First-principles data

YCoRhB2C (I-4m2) by OFR2 (remark: doubtful: it includes the strain energy of another functional's geometry) -> mixing energy relative to YRh₂B₂C and YCo₂B₂C in the I4/mmm structure 4.283 meV atom⁻¹